At the DFT (r2SCAN) level, Yb5Cu2Cd [I4/mcm] (remark: doubtful: the average over energy may be far from the value at the Fermi level itself, and can even change the other way) shows a density of states within about 0.4 eV of the Fermi level of 6.371 states/eV per atom. According to hybrid DFT (HSE06), the (100) surface of WP2 [C2/m] (11.1 Å film) has a density of states within about 0.2 eV of the Fermi level of 0.317 states/eV per atom. At the PET-OMat-S (machine-learned potential) level, K2CeCuAgS4 [Cm] shows a transverse speed of sound in a polycrystal of 1.940 km/s and an elastic Debye temperature of 222.7 K. According to OFR2, CsRb2Au3As2 [R-3m] has a hole mass (harmonic mean over directions) of 0.619 m_e. At the DFT (r2SCAN) level, the (11-20) surface of Hf4InC2Sb [P-6m2] (5.0 Å thin film) shows a mean distance to the nearest neighbour of 2.373 Å, a distance between the film's outermost nuclei of 4.264 Å and a shortest distance between two atoms of 2.132 Å. At the HISS level, the (0 1 0) surface of double perovskite Sr2InNbO6 [P21/c] (5.8 Å thin film) shows a computed smallest direct gap of 4.970 eV. At the rev-vdW-DF2 level, the Te_Ca defect in CaGeO3 perovskite [Pnma] (1/8 substitution) (remark: doubtful: it includes the strain energy of another functional's geometry) shows a substitution energy of 8.22 eV. At the DFT (r2SCAN) level, ordered In1.5Al0.5O3 [R-3] shows a lattice constant a of 8.862 Å and a lattice constant c of 10.47 Å. According to DFT (r2SCAN), the neutral V_Ga defect (10-fold site) in CaPdGa11 [P-1] (relative to the pure elements, supercell of 26 atoms) (remark: doubtful) has a defect formation energy of -0.26 eV. According to hybrid DFT (HSE06), Cs2Cu2Cd2Se3S [Cm] has a computed band gap of 2.79 eV. At the DFT-PBEsol level, the Cd_Ag defect (site 1 of 2) in PtAu5Ag4 [P4/mmm] (1/16 substitution) shows a density of states within about 0.4 eV of the Fermi level of 0.363 states/eV per atom. According to DFT-PBEsol, the Cd_Al defect (7-fold site) in SrY2Ag2Al7 [R-3m] (1/28 substitution) has a density of states within about 0.4 eV of the Fermi level of 0.421 states/eV per atom. At the r2SCAN+SOC level, Al substituting for Zn in Mg3Zn2 [C2/m] (1 in 12) shows a density of states within about 0.4 eV of the Fermi level of 0.289 states/eV per atom. According to vdW-DF2, the neutral V_Au defect (site 5 of 5) in Mg3Au12In [P4/mmm] (relative to the pure elements, supercell of 32 atoms) (remark: doubtful: it includes the strain energy of another functional's geometry) has a defect formation energy of -0.55 eV. At the DFT (r2SCAN) level, P substituting for Se in Sr3SeTe2 [C2/m] (1 in 5) shows a substitution energy of 3.22 eV. According to DFT (r2SCAN), the neutral In_As defect (next to 2 Al and 2 In) in ordered In0.75Al0.25As [P-4m2] (simulation box of 32 atoms) (remark: doubtful) has a net spin moment of the cell of 0.222 μB and a largest spin moment on one atom of 0.033 μB.